Task: estimate the r2SCAN+D3(BJ) result for a sheet of Ti2Sn3Se10 (space group C2/m) (1 layer).
Answer: electron affinity 5.91 eV

Q: What does HSE06 give for neutral S on the Se site (site 5 of 5) in a sheet of Sn4TiS5Se5 (30-atom cell) (remark: doubtful)?
A: The electron affinity is 5.47 eV.

Q: What does r2SCAN+rVV10 give for Zn2MgRb2Se4 (0 1 0) (space group C2/m) (8.0 Å film)?
A: The electron affinity is 2.70 eV.

Task: estimate the PBEsol result for the (010) surface of YTaN2O (space group Pmc21) (18.4 Å film).
Answer: electron affinity 2.98 eV

Q: What does r²SCAN give for a 2D form of ZrSeTe?
A: The electron affinity is 4.99 eV.

Task: estimate the r2SCAN+D3(BJ) result for SnAg2S2Se (1 0 0) (space group Cmc21) (18.3 Å film).
Answer: electron affinity 4.58 eV

Q: What does r2SCAN+D3(BJ)-ATM+SOC give for K3BAs2 (1 1 0) (space group C2/c) (19.0 Å film)?
A: The electron affinity is 1.33 eV.

Q: What does r²SCAN give for ZrRb2Cl4Br2 (0 1 0) (space group C2/m) (14.5 Å film)?
A: The electron affinity is 3.68 eV.

Q: What does r²SCAN give for the (100) surface of α-V2O5 (space group Pmmn) (8.8 Å film)?
A: The electron affinity is 5.70 eV.
Experiment gives V2O5 (Pmmn) an electron affinity of 6.46 eV.

Q: What does HSE12 give for ordered AlAs0.5Sb0.5 (11-20) (space group P3m1) (10.4 Å film)?
A: The electron affinity is 3.64 eV.

Q: What does HISS give for MnO2 (1 1 0) (space group I4/m) (6.9 Å film) (remark: not the ground state)?
A: The electron affinity is 6.94 eV.
Experiment gives MnO2 (β, P42/mnm) an electron affinity of 5.29 eV (pyrolytic, high vacuum after heat treatment).

Q: What does r²SCAN give for the (10-10) surface of wurtzite CdTe (space group P63mc) (7.9 Å film)?
A: The electron affinity is 3.76 eV.
In the lab, CdTe (cubic, F-43m) shows an electron affinity of 4.28 eV.

Task: estimate the LDA result for the (110) surface of MoReS2Te2 (space group Imm2) (10.0 Å film).
Answer: electron affinity 4.65 eV

Task: estimate the HISS result for ThBa2S6 (1 0 0) (space group P42/nmc) (8.2 Å film).
Answer: electron affinity 2.97 eV

Task: estimate the TASK result for HgCsBrI2 (0 0 1) (space group P21/m) (8.2 Å film).
Answer: electron affinity 2.94 eV

Task: estimate the SCAN+rVV10 result for ordered BeSn0.5Si0.5P2 (1 0 0) (space group I-4) (5.2 Å film).
Answer: electron affinity 4.71 eV